r²SCAN gives YRh3P (I4mm) an elastic constant C33 of 257.9 GPa, an elastic constant C44 of 52.75 GPa, a Poisson's ratio (Hill average) of 0.355, a longitudinal speed of sound in a polycrystal of 5.451 km/s, a transverse speed of sound in a polycrystal of 2.581 km/s and an elastic Debye temperature of 340.8 K.